YHOSe in P21/m, (010) surface, 13.8 Å film by DFT (r2SCAN) => electron affinity (EA) 2.22 eV
barium metatantalate in C2/m, (110) slab, 14.3 Å slab by DFT (PBEsol) => electron affinity (EA) 2.52 eV
NaCd4As3 in R-3m, (11-20) slab, 4.4 Å slab by DFT (r2SCAN) => electron affinity (EA) 3.69 eV
half-Heusler VRuSb, (110) slab, 12.7 Å slab by DFT-LDA => electron affinity (EA) 4.56 eV
RbNa2TaSe4 in I-42m, (100) slab, 3.8 Å slab by DFT (r2SCAN) => electron affinity (EA) 3.16 eV
In8TeS2Se5, freestanding sheet by HISS (remark: doubtful) => electron affinity (EA) 4.04 eV
Hf2CN4 in P-3m1, (11-20) surface, 3.5 Å film by optB88-vdW => electron affinity (EA) 3.51 eV
iron(II) niobate in C2/m, (010) slab, 3.7 Å slab by hybrid DFT (HSE06) => electron affinity (EA) 3.33 eV
RhSnTe in P21/c, (110) slab, 8.8 Å slab by DFT (r2SCAN) => electron affinity (EA) 4.78 eV
BaAl2Te4 in P4/nbm, (101) surface, 7.8 Å film by N12 => electron affinity (EA) 2.98 eV
SrHOBr in C2/m, (010) surface, 10.6 Å film by HISS => electron affinity (EA) 1.31 eV
Li2PbGeS3Se in Cm, (010) slab, 18.4 Å slab by DFT-LDA => electron affinity (EA) 3.40 eV
lanthanum titanium trioxide in C2/m, (001) slab, 5.8 Å slab by MGGAC => electron affinity (EA) 2.46 eV
Cs2SrSn2S4 in C2/m, (110) slab, 7.9 Å slab by HLE16 => electron affinity (EA) 2.89 eV
BaLaNO in R3m, (11-20) slab, 9.4 Å slab by vdW-DF => electron affinity (EA) 0.49 eV
BiInSb2Te6 in Pm, freestanding sheet, thickness 1 layer by HSE06+D3(BJ) (remark: doubtful) => electron affinity (EA) 4.72 eV
InGaAs2, thin film exposing the (110) face, thickness ≈ 8 Å, P substituted for the outermost As by DFT (PBEsol) => electron affinity (EA) 4.09 eV
magnesium indium selenide in I-42m, (101) slab, 10.3 Å slab by DFT (PBEsol) => electron affinity (EA) 4.67 eV
GaAl4N5 in Immm, (001) slab, 21.7 Å slab by TASK => electron affinity (EA) 2.17 eV
MgZn2Se3 in I-4m2, (100) surface, 6.1 Å film by HSE03 => electron affinity (EA) 3.39 eV
K3InBr4 in I4/mmm, (100) slab, 6.5 Å slab by HSE03 => electron affinity (EA) 1.40 eV
barium zirconate in R-3c, (10-10) slab, 5.1 Å slab by DFT (r2SCAN) => electron affinity (EA) 1.07 eV
nickel antimonate in P42/mnm, (100) slab, 7.0 Å slab by HISS => electron affinity (EA) 5.88 eV
In2SnS in I-42d, (110) slab, 4.4 Å slab by DFT (r2SCAN) => electron affinity (EA) 3.60 eV
NaGaAs in C2/m, (001) slab, 14.2 Å slab by HISS => electron affinity (EA) 2.08 eV
NaAg2TlSe2 in P-3m1, (11-20) slab, 11.1 Å slab by MS1 => electron affinity (EA) 3.89 eV
CdSiN2 in Pna21, (010) slab, 10.0 Å slab by SCAN+rVV10 => electron affinity (EA) 4.03 eV
MgCd2S2Se in Imm2, (100) surface, 8.3 Å film by DFT (r2SCAN) => electron affinity (EA) 3.93 eV
uranyl fluoride in R-3m, freestanding sheet, thickness 1 layer by HISS => electron affinity (EA) 4.78 eV
CoPTe in Pca21, (100) slab, 8.7 Å slab by DFT (r2SCAN) => electron affinity (EA) 4.69 eV
W2SeTe3 in P2/m, sheet, 1 layer by DFT (r2SCAN) (remark: doubtful) => electron affinity (EA) 3.79 eV
lithium hexafluoroplumbate in P-31m, (11-20) slab, 7.6 Å slab by DFT (PBEsol) => electron affinity (EA) 7.32 eV